First-principles data

- cleavage of adsorbed CH₃CC into CH₃C* and C* at the CsCl-type RuSi(110) surface terminated by Ru and Si atoms: harmonic transition-state theory on optB88-vdW//rev-vdW-DF2 (remark: the same calculation in rev-vdW-DF2 missed its lab check on barriers; a much lower path may exist) log10 kf(200 °C) in s⁻¹ -3.9, log10 kf(300 °C) in s⁻¹ -1.0, log10 kf(400 °C) in s⁻¹ 1.0, log10 of the reverse reaction rate per site in s⁻¹ at unit coverages and 300 °C 3.8